DFT (PBEsol) gives Sc3AlGa2N6 (space group C2/m) (remark: doubtful: it includes the strain energy of another functional's geometry) an enthalpy of mixing ΔH_mix from the R-3m end members ScGaN2 and ScAlN2 of 4.237 meV per atom.